When GaSb (F-43m) is measured, the ionisation energy is 4.76 eV. We ran r2SCAN on the (11-20) surface of wurtzite GaSb (P63mc) (6.4 Å film) and found that its IP is 5.2 eV.

When the (010) surface of Ga3PAsSb (Imm2) (8.1 Å film) is calculated with WC, the IP is 4.6 eV.